rutile TiO2 with 2 Al for Ti and 1 O vacancy in 16 formula units, lowest arrangement found, (100) film at +2% biaxial strain, space group P1, the ideal rutile cell's axes by PBEsol on r2SCAN+rVV10 geometries (remark: not checked against measurements; the rutile cell can't hold a distortion that may lower it) → mean Born effective charge of Al along a 3.88 e, mean Born effective charge of Al along b 4.01 e, mean Born effective charge of Al along c 3.50 e, mean Born effective charge of Ti along a 5.32 e, mean Born effective charge of Ti along b 5.62 e, mean Born effective charge of Ti along c 6.84 e
TiO₂:Al (rutile, 2 Al_Ti + 1 V_O in 8 f.u.), lowest-energy configuration found, (101) film strained 50% of the way to the IrO₂ lattice, space group P1, ideal rutile axes by PBEsol on r2SCAN+rVV10 geometries (remark: not checked against measurements) → mean Born effective charge of Al along a 3.47 e, mean Born effective charge of Al along b 3.43 e, mean Born effective charge of Al along c 3.51 e, mean Born effective charge of Ti along a 5.24 e, mean Born effective charge of Ti along b 5.16 e, mean Born effective charge of Ti along c 6.38 e
perovskite cell of 8 BaTiO₃ units with co-substitution of 1 Ti by Al and 1 O by F, stress-free monoclinic Cm phase, most stable ordering found, pseudocubic frame with a ≤ b ≤ c by PBEsol on r2SCAN+rVV10 geometries (remark: not checked against measurements) → mean Born effective charge of Al along a 4.25 e, mean Born effective charge of Al along b 4.25 e, mean Born effective charge of Al along c 3.48 e, mean Born effective charge of O along a -3.06 e, mean Born effective charge of O along b -3.06 e, mean Born effective charge of O along c -2.74 e
TiO₂:Al (rutile, 2 Al_Ti + 1 V_O in 8 f.u.), lowest-energy configuration found, (100) film under -2% biaxial strain, space group P1, ideal rutile axes by PBEsol on r2SCAN+rVV10 geometries (remark: not checked against measurements) → mean Born effective charge of Al along a 3.49 e, mean Born effective charge of Al along b 3.34 e, mean Born effective charge of Al along c 3.50 e, mean Born effective charge of Ti along a 5.34 e, mean Born effective charge of Ti along b 5.06 e, mean Born effective charge of Ti along c 6.42 e
rutile TiO2 with 2 Al for Ti and 1 O vacancy in 16 formula units, lowest arrangement found, (001) film clamped to the lattice of RuO2, space group Fmm2, the ideal rutile cell's axes a ≤ b by PBEsol on r2SCAN+rVV10 geometries (remark: not checked against measurements; the rutile cell can't hold a distortion that may lower it) → mean Born effective charge of Al along a 3.92 e, mean Born effective charge of Al along b 3.92 e, mean Born effective charge of Al along c 3.44 e, mean Born effective charge of Ti along a 5.68 e, mean Born effective charge of Ti along b 5.68 e, mean Born effective charge of Ti along c 7.07 e